crystal	space group	case	method	remark	result
orthorhombic Hf2Mo	Cmcm	-1% uniaxial strain along [010]	HSE12	-	D(E) averaged from about 0.2 eV below to about 0.2 eV above EF 0.671 states/eV per atom; strain energy 1.135 meV per atom; uniaxial stress σ (positive in tension) -1.768 GPa
rhombohedral LuInSe2	R3m	-	PBEsol	-	min. optical phonon freq. at Γ (imag. as negative) 45.67 1/cm
tetragonal CaZnO2	P4/mmm	-	MACE-MPA-0 (machine-learned potential)	-	min. optical phonon freq. at Γ (imag. as negative) -132.1 1/cm
MgGaAlSeSTe2	P1	+1.5% biaxial strain in the (010) plane	PBEsol	-	strain energy 2.355 meV per atom; mean in-plane stress σ∥ (positive = tensile) 0.903 GPa
cubic Rb2HgTe	Fm-3m	-	LDA	-	average electron effective mass 0.36 mₑ
Ga3AlN4	Amm2	+3% uniaxial strain along [001]	r2SCAN	-	mean atomic volume 11.3 Å^3/atom
trigonal Sn2SSe2Te	P3m1	-	rVV10	-	min. optical phonon freq. at Γ (imag. as negative) 23.49 1/cm
alpha-Bi2O3	P21/c	+0.8% biaxial strain in the (001) plane	r2SCAN	without LO-TO splitting	highest phonon wavenumber at q = 0 (without LO–TO splitting) 545 1/cm